Simulation summary

* PdTiZr(110) in I4mm, 11.2 Å film: DFT (PBEsol) density of states within about 0.2 eV of the Fermi energy 1.116 states/eV per atom
* CaPd2Sn, (100) film, about 8 Å thick (on the ordered crystal's own axes), with Al for the outermost Sn: HSE06 hybrid DFT density of states within about 0.2 eV of the Fermi energy 0.376 states/eV per atom
* MgIn2As2 in P63/mmc, (10-10) surface, 10.5 Å film: HSE06 hybrid DFT (remark: doubtful) density of states within about 0.2 eV of the Fermi energy 0.496 states/eV per atom
* AlCo2Ru, (110)-oriented film, about 8 Å thick, with Pt for the outermost Al: HSEsol density of states within about 0.2 eV of the Fermi energy 0.364 states/eV per atom, near-EF spin polarization -37.20 %, largest atomic spin magnetic moment 2.200 μ_B
* NiLaGe(11-20) in P6_3/mmc, 6.2 Å film: DFT-LDA density of states within about 0.2 eV of the Fermi energy 1.110 states/eV per atom
* Au4ScCa in P4/mmm: r2SCAN meta-GGA density of states within about 0.2 eV of the Fermi energy 0.443 states/eV per atom
* MoTa5(10-10) in P-3m1, 8.0 Å film: r2SCAN meta-GGA density of states within about 0.2 eV of the Fermi energy 1.209 states/eV per atom
* CoPt3 in Pm-3m, (111) surface, 11.1 Å film: r2SCAN meta-GGA (remark: doubtful) density of states within about 0.2 eV of the Fermi energy 0.801 states/eV per atom, near-EF spin polarization -7.52 %